At the HISS level, Cd4 Se2 Sn1 Te3 in #160 shows a V/N of 26 Å³ per atom.